When dhcp cobalt metal (P6_3/mmc) is calculated with DFT-PBEsol, the magnetization M is 1.62 μB/atom. Experimentally, Co (phase not stated) has a saturation moment per atom of 1.72 μB (saturation, low temperature).